Calculated properties

monoclinic HfO2(001) after amination, bearing bridging NH2 at 3.8 nm⁻² and bridging OH at 3.8 nm⁻², band of the symmetric N-H stretch of NH2 bonded to two Hf (2 modes per cell) at the reacting site before the step N-H* + MoO2Cl2 → N-MoO2Cl* + HCl, cell covering 1.1 square nanometres; rev-vdW-DF2; d_avg of the bonds involved in the stretching mode: 1.023 angstrom
clean (110) surface of tantalum, band of the symmetric Ta-C stretch of CH bonded to two C and two Ta (mixed with the skeletal bend at CH bonded to two C and two Ta; the higher in wavenumber of 2 such; one mode per cell) at the reacting site after the step RuCp2 → Ru(C5H5)* + C5H5*, cell covering 1.2 square nanometres; DFT-PBEsol (remark: the product may have lower forms); d_avg of the bonds involved in the stretching mode: 2.355 angstrom
amorphous SiO2 with 4.1 OH/nm², band of the antisymmetric C-H stretch of CH3 bonded to C (mixed with the antisymmetric C-H stretch of CH3 bonded to N; 3 modes per cell) at the reacting site before the step (O)2Hf(NEtMe)2* + H2O → (O)2Hf(NEtMe)(OH)* + HNEtMe (earlier: Hf(NEtMe)4 binds at O-H and loses NEtMe as HNEtMe, then the grafted group loses NEtMe as HNEtMe to another O-H), cell covering 1.5 square nanometres; rev-vdW-DF2 (remark: one small patch, and a learned potential made the glass); d_avg of the bonds involved in the stretching mode: 1.101 angstrom
clean (110) surface of molybdenum, band of the antisymmetric Mo-O stretch of O bonded to C and three Mo (one mode per cell) at the reacting site before the step OMe* → O* + CH3* (earlier: OMe is adsorbed alone), cell covering 1.1 square nanometres; r²SCAN+rVV10; d_avg of the bonds involved in the stretching mode: 2.211 angstrom; interatomic force constant along the bond axis, from the Cartesian Hessian: 4.2 eV/Å²; proportion of the band due to the named motion: 70 %
otherwise hydrogen-terminated Si(110) surface, band of the Ge-H stretch of GeH3 bonded to Si (4 modes per cell) at the reacting site after the step Ge2H6(g) → GeH3* + GeH3* (at two top atoms that face each other across a trough (bare Si and bare Si)), cell covering 1.3 square nanometres; rev-vdW-DF2 (remark: the product may have lower forms); d_avg of the bonds involved in the stretching mode: 1.542 angstrom
β-Si3N4(0001) covered with NH2 (6.0 nm⁻²) and NH (6.0 nm⁻²), band of the antisymmetric Si-C stretch of CH3 bonded to Si (mixed with the rock of CH3 bonded to Si; the lower in wavenumber of 2 such; one mode per cell) at the reacting site after the step N-H* + SiMe3(NMe2) → N-SiMe2(NMe2)* + CH4, cell covering 1.5 square nanometres; rev-vdW-DF2 (remark: the product may have lower forms); d_avg of the bonds involved in the stretching mode: 1.883 angstrom
bare Ru(0001), band of the antisymmetric C-H stretch of CH3 bonded to three Ru (one mode per cell) at the reacting site after the step AlMe2(OiPr) → AlMe(OiPr)* + Me*, 1.0 nm² cell; DFT-PBEsol (remark: the product may have lower forms); d_avg of the bonds involved in the stretching mode: 1.130 angstrom
amorphous Al2O3 with 7.2 OH/nm², band of the Al-O stretch of OH bonded to Al (one mode per cell) at the reacting site before the step O-H* + SiMe3(NMe2) → O-SiMe3* + HNMe2, cell covering 1.1 square nanometres; DFT-PBEsol (remark: one small patch, and a learned potential made the glass); d_avg of the bonds involved in the stretching mode: 1.726 angstrom
amorphous InGaZnO4 with 6.9 OH/nm², band of the O-H stretch of OH bonded to Ga and In (one mode per cell) at the reacting site after the step O-H* + O-AlCl2* → (O)2AlCl* + HCl (earlier: AlCl3 monomer binds at O-H and loses Cl as HCl), cell covering 1.2 square nanometres; r²SCAN+rVV10 (remark: one small patch, and a learned potential made the glass; other bonds also changed, which the equation doesn't show; the product may have lower forms); d_avg of the bonds involved in the stretching mode: 0.962 angstrom; interatomic force constant along the bond axis, from the Cartesian Hessian: 49.7 eV/Å²
SH/H-terminated Ge(100)-(2×1) (one of each per dimer, all SH on the same side of the dimer row), band of the S-H stretch of weakly hydrogen-bonded SH bonded to Ge (one mode per cell) at the reacting site before the step S-H* + SiMe3(NMe2) → S-SiMe3* + HNMe2, cell covering 1.3 square nanometres; rev-vdW-DF2; d_avg of the bonds involved in the stretching mode: 1.363 angstrom
clean (111) surface of iridium, band of the Ir-F stretch of F bonded to Ir and Mo (2 modes per cell) at the reacting site after the step MoF6 → MoF5* + F*, cell covering 1.0 square nanometres; r²SCAN+rVV10 (remark: the product may have lower forms); d_avg of the bonds involved in the stretching mode: 2.105 angstrom; interatomic force constant along the bond axis, from the Cartesian Hessian: 6.1 eV/Å²